Simulation summary

Task: estimate the r2SCAN meta-GGA result for V_{Te}–V_{Te} in zinc-blende CdTe (q = +2) (remark: such values missed their lab check, which had only other elements).
Answer: ΔE_B(Cd 3d) relative to the perfect crystal (initial state, mean of 2 atoms 5.1 Å from the defect centre) 0.22 eV, ΔE_B(Cd 3d) relative to the perfect crystal (initial state, mean of 2 atoms 5.3 Å from the defect centre) 0.36 eV, ΔE_B(Te 3d) relative to the perfect crystal (initial state, mean of 2 atoms 5.4 Å from the defect centre) 0.17 eV, ΔE_B(Cd 3d) w.r.t. perfect bulk (initial-state approx., 1 atom, 5.7 Å from defect center) 0.79 eV, ΔE_B(Te 3d) w.r.t. perfect bulk (initial-state approx., 1 atom, 6.4 Å from defect center) 0.38 eV and ΔE_B(Te 3d) w.r.t. perfect bulk (initial-state approx., 1 atom, 6.9 Å from defect center) 0.59 eV

Q: What does PBE0-D3(BJ) on r2SCAN+rVV10 geometries give for the reaction Si-H + CH3OH → Si-OCH3 + H2 of one molecule with one Si-H bond in hydrogenated amorphous Si network (H₁₂Si₁₀₈) in which 10% of the atoms are H (bond length 1.49 Å (site chosen for a low product energy), attacked Si bonded to 1 H and 3 Si, leaving H bonded to 1 Si) (remark: barely checked against measurements; a learned potential made the glass; some cells of the glass have a lower form; probably about 0.2 eV too low, to judge by coupled cluster on molecules)?
A: The E_TS (vs. free gas + empty glass) is 1.21 eV.

Task: estimate the DFT (PBEsol) result for the band of the Si-O stretch of OH bonded to Si (the lower in wavenumber of 2 such; one mode per cell) at the reacting site before the step O-SiHCl2* + H2O → O-SiHCl(OH)* + HCl (earlier: SiHCl3 binds at O-H and loses Cl as HCl) on a-SiO₂ (4.1 OH/nm²) (A_cell = 1.5 nm²) (remark: such values missed their lab check in r2SCAN+rVV10; one small patch, and a learned potential made the glass).
Answer: ν̃_harm 919 cm⁻¹

Task: estimate the HISS result for near-interface In_Hf in an a-HfO₂/a-InGa₃Zn₂O₈ stack (distance to interface 2 = 2.2 Å, in a-HfO₂, O coordination number 6) (remark: one site in one model; involves a charge at which the stack's own anions bond to each other; the same calculation in HSE06 missed its lab check).
Answer: ε(+1/-1) − E_VBM, a-InGa₃Zn₂O₈ 1.69 eV

Q: What does HSE06 (partly with r2SCAN force constants) + T-matrix and Boltzmann transport give for V_O in baddeleyite (ZrO₂) (1×10²⁰ cm⁻³ of +2 charged defects on 4-coordinated O sites, within the RTA at 300 K, excluding scattering by free electrons and holes) (remark: the same calculation in r2SCAN missed its lab check on dopants that give free carriers; the defect's scattering is probably a little low; the host's anharmonic force constants fit less well than usual; a lower structure may have been missed; this charge state may not be the stable one)?
A: The phonon mean free path at 50% cumulative thermal conductivity is 25 nm.

Q: What does RPBE//r2SCAN+rVV10 give for the reaction Si2H6(g) → SiH3* + SiH3* (dissociative adsorption; SiH3 goes to the N atom and SiH3 to the Al atom) at two bonded surface atoms (bare Al and bare N) on bare (11-20) face of AlN (lateral cell size 1.07 nm²) (remark: r2SCAN+rVV10 missed its lab check on barriers; a higher saddle may lie on the way)?
A: The activation energy from the adsorbed state is 0.35 eV, the transition state energy E_TS referenced to the non-interacting reactants is -0.21 eV and the energy barrier in the reverse direction is 0.79 eV.

Task: estimate the HSE06+D3(BJ)//r2SCAN+rVV10 result for W_2 on clean GaN(10-10) (most stable cluster geometry obtained, surface reaction not included) (remark: the same calculation in r2SCAN+rVV10 missed its lab check; the intact adatom is only metastable; rests on an intact structure that is metastable against reacting with the surface).
Answer: cluster binding energy per atom vs. separated adatoms on the surface (positive = bound) 0.80 eV and dissociation energy for loss of one atom as an isolated adatom 1.60 eV

Task: estimate the r2SCAN ΔSCF on r2SCAN+rVV10 geometries result for a surface Ta atom (bonded to 5 N, and to N of the adsorbate; 0.5 Å below the adsorbate-free surface's top heavy atom; one of 3 alike) beside intact adsorbed ZrCp(NMe2)3 on bare cubic TaN(100), distorted (coverage 0.65 per nm²) (remark: its lab check passed, but had no case like this; the thin slab distorts; the surface is metastable, as it has a lower form; the slab is probably too thin, so it may be 0.4 eV off).
Answer: ΔE_B(Ta 4f7/2) relative to the substrate line -0.08 eV, initial-state Ta 4f7/2 chemical shift referenced to the substrate signal -0.18 eV and final-state contribution to the Ta 4f7/2 core-level shift relative to the substrate peak 0.10 eV

Q: What does PW6B95-D3(BJ)//ωB97X-D3(BJ) give for the gas-phase abstraction SiH(N(CH3)2)3 + NH2 → SiH(N(CH2)(CH3))(N(CH3)2)2 + NH3 (remark: the same calculation in ωB97M-V missed its lab check on activation energies)?
A: The H(TS) − H(separated reactants) at 298 K on the doublet (S = 1/2) surface is -3.7 kJ/mol.

Task: estimate the ωB97M-V/C-PCM//B3LYP-D4 result for the breaking of the Ge-O bond in a cluster model of GeO, Ge(OH)-OGeOH, on reaction with F⁻ in the aqueous phase (with 3 extra explicit water molecules and 1 M etchant, via an associative route) (remark: this method missed its lab check; no saddle was found, so a constrained structure stands in for it; in ωB97M-V/SMD it lies below a neighboring minimum, so is no barrier from that side).
Answer: ΔG‡(TS1) vs. separated reactants (Ge–O formation, 25 °C) 21.4 kJ/mol

Q: What does DD-r2SCAN give for Hᵢ–Ti_{Si} in beta-Si₃N₄ (net spin moment: 0 μB for charge -1, 1 μB for charge -2) (remark: such values missed their lab check)?
A: The Franck–Condon relaxation energy in charge state -1 after a vertical transition from charge state -2 is 0.81 eV, the dimensionless Huang–Rhys coupling constant S for the defect relaxing in charge state -1 from its charge -2 geometry is 11, the accepting-mode phonon energy ħΩ for charge state -1, along the -1/-2 configuration coordinate is 63 meV, the Franck–Condon relaxation energy in charge state -2 after a vertical transition from charge state -1 is 0.81 eV, the dimensionless Huang–Rhys coupling constant S for the defect relaxing in charge state -2 from its charge -1 geometry is 12 and the accepting-mode phonon energy ħΩ for charge state -2, along the -1/-2 configuration coordinate is 61 meV.

Q: What does r2SCAN meta-GGA give for an O atom (bonded to 3 In; 3.64 Å from the defect) at an O vacancy holding one H (charge -1; as H on metal; the missing O was bonded to 4 In; nearest metals In at 1.8 Å, In at 2.1 Å, In at 2.5 Å, In at 2.5 Å and Ga at 3.4 Å) in amorphous phase of In-Ga-Zn-O with 4:1:1 cation stoichiometry (remark: such values missed their lab check; a learned potential made the glass; it may ionize in a larger cell; metals trap two of the electrons, and in HSE06 such forms are almost never as stable as charge +1; the sign means little, as η is near 1)?
A: The ¹⁷O quadrupole coupling constant (C_Q) is 2.88 MHz and the EFG tensor asymmetry is 0.91.

Task: estimate the r2SCAN+rVV10 result for one H2O molecule in amorphous Nb2O5 (at one cell's bottleneck, centred 1.93 Å from the nearest atom of the undisturbed glass, closest contact H to O 1.69 Å, at the transition state) (remark: a learned potential made the glass; for the intact gas, which may also react with the glass).
Answer: highest harmonic vibrational wavenumber of the guest in the rigid glass 3720 cm⁻¹, guest harm. vib. freq. (2nd highest, glass fixed) 3420 cm⁻¹, 3rd highest harmonic frequency from the guest-only partial Hessian 1610 cm⁻¹, 4th highest harmonic frequency of the guest (host atoms fixed) 740 cm⁻¹, 5th highest harmonic frequency of the guest (host atoms fixed) 600 cm⁻¹ and 6th highest harmonic frequency of the guest (host atoms fixed) 450 cm⁻¹

Task: estimate the HSE06 ΔSCF on r2SCAN+rVV10 geometries result for a C atom (in a molecule with no bond to the surface; bonded to 2 H, N and C; one of 4 alike) of intact adsorbed SiH2(NEt2)2 on hydroxylated α-Al2O3(0001), with 15.3 bridging OH per nm² (coverage 0.73 per nm²) (remark: its lab check passed, but had no case like this).
Answer: C 1s BE (vs. E_vac of the adsorbate-free surface, one-point calibration to experiment) 290.11 eV

Q: What does r2SCAN ΔSCF give for the point defect Cd_{Hf} in monoclinic HfO₂ in P2₁/c (charge 0, atom: O with 1 O at 1.49 Å and 3 Hf at 2.21 to 2.27 Å, 4.5 Å from the defect) (remark: such values missed their lab check; less sure, as charge may have moved towards the hole)?
A: The O 1s binding energy shift with respect to the corresponding site in the pristine bulk is 2.99 eV, the O 1s core-level binding energy shift relative to the average over O sites in the perfect crystal is 2.74 eV and the ΔE_B(O 1s) due to final-state effects (vs. the same site in the pristine host) is -0.04 eV.

Q: What does r2SCAN+rVV10 give for antipolar orthorhombic (Pbca) Hf0.5Zr0.5O2 with Cr on 12.5% of the cation sites and compensating vacancies on 3.12% of the O sites (stress-free, one quasi-random Hf14Zr14Cr4O62 cell)?
A: The average effective coordination number of O is 3.4 and the average length of bonds to O is 2.117 Å.

Task: estimate the rev-vdW-DF2 result for AlI3 adsorbed on Al/Cu-terminated θ-CuAl2(101) (remark: this method missed its lab check).
Answer: chemisorption or physisorption energy (negative if bound) -1.94 eV and formation energy referenced to solid Al and gas-phase HI and H₂ -4.66 eV

Task: estimate the DLPNO-CCSD(T)/CBS//B3LYP-D4 plus ωB97M-V/SMD solvation result for the aqueous reaction SiF3(NHCH3) + HF → CH3(NH2) + SiF4 (undissociated molecules at 1 mol/L in pure water, no explicit solvent) (remark: checked against only a few measurements; the continuum hydrates HF too weakly).
Answer: Δ_rG(25 °C) -54.4 kJ/mol

Task: estimate the r2SCAN+rVV10 result for cubic zinc-blende ZnO with Ga substituted on 8.33% of the cation sites and 4.17% of the cation sites left vacant for charge compensation (fully relaxed Zn₄₂Ga₄O₄₈ supercell, one special quasi-random structure).
Answer: a lattice parameter 4.534 Å

Q: What does rev-vdW-DF2 on r2SCAN+rVV10 geometries give for one O atom on free-standing graphene with a four-atom hole (one C and its three neighbours) (remark: barely checked against measurements; a lower site may be missing)?
A: The energy required to remove the atom from its most stable site to the free-atom state is 7.39 eV, the ΔE relative to ½ O₂, deepest site is -4.32 eV and the change in adsorption energy from the pristine sheet to the deepest site, negative if more strongly bound is -5.21 eV.

Task: estimate the r2SCAN+rVV10//rev-vdW-DF2 result for the reaction ZrCpCl3* → ZrCpCl2* + Cl* on Al-terminated D023-ZrAl3(110) (remark: the same calculation in rev-vdW-DF2 missed its lab check).
Answer: reaction barrier measured from the adsorbed reactant 0.12 eV and apparent activation energy relative to the gas-phase reactant -1.60 eV

Q: What does r2SCAN+rVV10 give for a short-circuited Pt(111)/wurtzite AlN(0001)/Pt(111) capacitor (8 cation planes thick, fcc Pt strained to fit the film, abrupt single-domain model, with 2/3 N added for each outermost cation at its top interface, polarized toward the top interface, at the interface that the polarization points away from) (remark: not checked against measurements; an electrode reconstructed)?
A: The areal density of N(film)–Pt(electrode) contacts is 12.0 per nm², the shortest N(film)–Pt(electrode) distance is 2.15 Å, the average length of interfacial contacts between N atoms of the film and Pt atoms of the electrode is 2.17 Å, the areal density of Al(film)–Pt(electrode) contacts is 28.0 per nm², the shortest Al(film)–Pt(electrode) distance is 2.76 Å and the average length of interfacial contacts between Al atoms of the film and Pt atoms of the electrode is 3.00 Å.

Task: estimate the r2SCAN meta-GGA result for an O atom (bonded to 4 Zn; 3.89 Å from the defect) at interstitial H (charge -1; as H on metal; nearest metals Zn at 1.6 Å, Zn at 1.7 Å, Zn at 3.1 Å, Zn at 3.5 Å and Ga at 3.5 Å) in amorphous oxide of Ga and Zn in the atomic ratio 1:5 (remark: not checked against measurements; a learned potential made the glass; usually not the lowest form at this charge; includes a lasting rearrangement of the glass; without the cell's charged background, about 0.2 eV higher per unit of positive charge; with the core hole its sign may differ).
Answer: O 1s XPS binding energy shift (initial-state approximation) referenced to the mean of all O sites in the defect-free film -0.29 eV and initial-state oxygen 1s core-electron binding energy minus that of the same atom without the defect 0.02 eV

Task: estimate the HSE06 ΔSCF on r2SCAN geometries result for an O atom (neighbours Ga at 1.83 Å (which has 4 O), Zn at 1.91 Å (4 O), Zn at 1.94 Å (3 O); 3.03 Å from the defect) at an O vacancy (charge 0; the missing O was bonded to 1 Ga and 2 Zn; nearest metals Ga at 1.5 Å, Zn at 1.6 Å, Zn at 1.8 Å, Zn at 2.9 Å and Zn at 3.8 Å) in amorphous oxide of Ga and Zn in the atomic ratio 1:1 (remark: not checked against measurements; a learned potential made the glass).
Answer: ΔE_B(O 1s) with respect to the pristine-film O average -0.89 eV

Task: estimate the B3LYP-D4/C-PCM result for the transition state for hydrolytic cleavage of the Sn-O bond of the SnF₃-OSn(OH)₃ cluster of SnO₂ under acid attack by H₃O⁺ in water (3 further explicit waters, etchant at 1 mol/L, hydrolysis; at this point: Sn-O breaks and H transfer).
Answer: Sn–O distance to the leaving group 3.325 Å and abs(ν_imag) 72 cm⁻¹

Q: What does binary-encounter-Bethe (BEB) theory on G0W0 levels//ωB97X-D3(BJ) give for gaseous c-C4F8O (name: octafluorotetrahydrofuran) (remark: this method missed its lab check)?
A: The maximum total ionisation cross section by electron impact is 15.8 Å².

Q: What does LAK with a full core hole on r2SCAN geometries give for an O atom (neighbours Zn at 1.96 Å (which has 4 O), In at 2.15 Å (5 O), In at 2.27 Å (6 O), In at 2.33 Å (6 O); 2.14 Å from the defect) at an O vacancy (charge +2; the missing O was bonded to 2 In and 2 Zn; nearest metals Zn at 2.2 Å, In at 2.3 Å, In at 2.5 Å, Zn at 2.5 Å and In at 3.4 Å) in amorphous phase of In-Ga-Zn-O with 10:1:1 cation stoichiometry (1 eV line broadening, absolute energy scale set by the measured peak of ZnO) (remark: such values missed their lab check; a learned potential made the glass)?
A: The X-ray absorption onset E_onset at the O K edge (0.25 Mb criterion) is 531.06 eV, the centre of gravity of the oxygen K-edge X-ray absorption spectrum over 528–548 eV is 538.11 eV, the photon energy of the 1st of 4 absorption maxima at the oxygen K edge is 532.8 eV, the O K-edge absorption peak energy (2nd of 4 peaks) is 534.7 eV, the O K-edge XAS peak energy E_peak (3rd of 4) is 536.8 eV and the oxygen K-edge absorption peak energy (4th of 4 peaks) is 538.6 eV.

Task: estimate the harmonic transition-state theory on r2SCAN+rVV10//rev-vdW-DF2 result for the reaction SiIN(C(CH₃)(NCH₃))(CH₃)* ⟶ Me-amd* + SiI* on a NiSi(010) slab terminated by Ni and Si (cell axes ordered b < a < c) (Me-amd: N,N'-dimethylacetamidinate) (remark: the same calculation in rev-vdW-DF2 missed its lab check on barriers; the barrier may be too low, as DFT didn't follow the whole path).
Answer: log10(k_1/s⁻¹), forward step, T = 200 °C 9.8, log10(k_1/s⁻¹), forward step, T = 300 °C 10.2, log10(k_1/s⁻¹), forward step, T = 400 °C 10.5 and common logarithm of the rate constant of the back reaction in s⁻¹ per site, at 300 °C and unit coverages 4.7

Q: What does optB86b-vdW on r2SCAN geometries give for aluminum diffusion by exchange with a vacancy in VN in P-6m2 (begun from Al on an N site and an N vacancy, lowest pair configuration with Al relocated to an V site) (remark: not checked against measurements; a structure wasn't relaxed in its final electronic state; an upper bound; activation energies built on it missed their lab check)?
A: The barrier to migration parallel to the (001) plane is 2.92 eV, the upper-bound activation energy for migration in three dimensions is 3.14 eV and the highest saddle-point energy for solute jumps, relative to the most stable solute–vacancy pair is 1.90 eV.

Q: What does HSE06 ΔSCF on r2SCAN geometries give for a Ga atom (with a share of the trapped electrons; neighbours O at 1.86, 1.89 and 1.94 Å; nearest metal In at 2.69 Å; 1.48 Å from the defect) at an O vacancy with one H 3.2 Å away (charge -1; as H on metal; the missing O was bonded to 1 In, 1 Ga and 2 Zn; the metals nearest to the vacant site are Ga at 1.5 Å, In at 1.9 Å, Zn at 2.2 Å, In at 3.0 Å and In at 3.6 Å) in amorphous phase of In-Ga-Zn-O with 2:1:2 cation stoichiometry (remark: not checked against measurements; a learned potential made the glass; metals trap two of the electrons, and in HSE06 such forms are almost never as stable as charge +1; without the cell's charged background, about 0.2 eV higher per unit of positive charge)?
A: The ΔE_B(Ga 2p) with respect to the pristine-film Ga average is -0.50 eV.

Task: estimate the r2SCAN meta-GGA result for C on As's site next to a vacancy of Ga in zinc-blende GaAs in F-43m (net spin 2 μB at charge -2 and 1 μB at charge -3) (remark: the pair isn't bound at some charges; such energies were too low in their lab check).
Answer: vertical photoluminescence energy for electron capture at charge -2 0.32 eV, vertical photoionization energy for electron emission from charge state -3 0.52 eV, E_em^vert (h⁺ capture, initial q = -3) 0.44 eV and Franck-Condon photoionization energy for hole release from charge -2 0.64 eV

Q: What does r2SCAN molecular dynamics give for the recoil ejection of F from the surface of clean Ge(100)-p(2×2) buckled-dimer surface after addition of 0.8 HF per nm² (1.28 nm² slab at 0 K, outermost F launched along the outward normal, 1 bond to substrate Ge) (remark: this method missed its lab check on differences between elements' cohesive energies; the fragment may still share charge with the slab where its flight was stopped; from the kinematics of one elastic head-on hit from behind, so not a sputtering threshold)?
A: The lowest helium ion kinetic energy that can impart the threshold recoil is 8.92 eV, the lowest neon ion kinetic energy that can impart the threshold recoil is 5.13 eV, the lowest argon ion kinetic energy that can impart the threshold recoil is 5.87 eV, the lowest krypton ion kinetic energy that can impart the threshold recoil is 8.51 eV, the lowest xenon ion kinetic energy that can impart the threshold recoil is 11.6 eV and the electron energy at which the maximum energy transfer T_max equals the threshold recoil energy is 42.6 keV.